clean RuAl(110), surface Ru atom (bonded to 6 Al and 4 Ru, and to N of the adsorbate; 0.1 Å above the adsorbate-free surface's top heavy atom) beside reacted Sn(NMe2)4 (split into C6H18N3Sn (on Al and Ru) and C2H6N (on Al and Ru)), coverage 1.00 per nm²
functional: RPBE ΔSCF on r²SCAN+rVV10 geometries
remark: its lab check passed, but had no case like this; other products may be lower
Ru 3d5/2 BE shift from the substrate signal: 0.05 eV